Simulation summary

At the PBEsol on HSE06 geometries level, a Si dangling bond (backed by three O) (charge +1; 3.2 Å into the amorphous SiO2 from the interface; nearest its centre are Si at 0.0 Å, O at 1.6 Å and O at 1.6 Å) in a stack of SiO2 film on the Si(110) substrate in model 2 (remark: atoms' shifts narrowly missed their lab check; one small model of the interface) shows an initial-state O 1s binding-energy shift caused by the defect (one atom 3.7 Å from the defect's centre, the higher in value of 2 sorts there) of 1.16 eV, an initial-state O 1s binding-energy shift caused by the defect (one atom 3.8 Å from the defect's centre, the lower in value of 2 sorts there) of 0.62 eV and an initial-state O 1s binding-energy shift caused by the defect (one atom 3.8 Å from the defect's centre, the higher in value of 2 sorts there) of 0.98 eV.

At the PBEsol on HSE06 geometries level, a Si dangling bond (backed by three O) (charge 0; spin moment 1 μB; 4.6 Å into the amorphous SiO2 from the interface at the Si face (0001) of 4H-SiC; nearest its centre are Si at 0.0 Å, O at 1.6 Å and O at 1.6 Å) in a stack of SiO2 on the polar planes of SiC (4H polytype) (remark: atoms' shifts narrowly missed their lab check; one small model of the interface) shows an initial-state O 1s binding-energy shift caused by the defect (mean over 2 atoms 3.2 Å from the defect's centre) of 0.01 eV, an initial-state O 1s binding-energy shift caused by the defect (one atom 3.4 Å from the defect's centre) of 0.01 eV, an initial-state O 1s binding-energy shift caused by the defect (one atom 3.7 Å from the defect's centre) of 0.00 eV, an initial-state O 1s binding-energy shift caused by the defect (mean over 2 atoms 3.8 Å from the defect's centre) of 0.01 eV, an initial-state Si 2p binding-energy shift caused by the defect (one atom 3.9 Å from the defect's centre) of 0.00 eV and an initial-state O 1s binding-energy shift caused by the defect (one atom 3.9 Å from the defect's centre) of 0.00 eV.

At the PBEsol on r²SCAN geometries level, Mg on Hf's site (3.2 Å into the monoclinic HfO2(010) from the electrode's outer plane; nearest its centre are Mg at 0.0 Å, O at 2.0 Å and O at 2.0 Å) in a stack of TiN(001)/monoclinic HfO2(010)/TiN(001) capacitor with excess oxygen (3.7 atoms/nm²) (remark: atoms' shifts narrowly missed their lab check; one small model of the interface) shows an initial-state O 1s binding-energy shift caused by the defect (one atom 3.5 Å from the defect's centre) of 0.02 eV, an initial-state Ti 2p binding-energy shift caused by the defect (one atom 3.5 Å from the defect's centre) of 0.12 eV, an initial-state O 1s binding-energy shift caused by the defect (one atom 3.6 Å from the defect's centre) of -0.17 eV and an initial-state Hf 4f binding-energy shift caused by the defect (one atom 3.6 Å from the defect's centre) of -0.03 eV.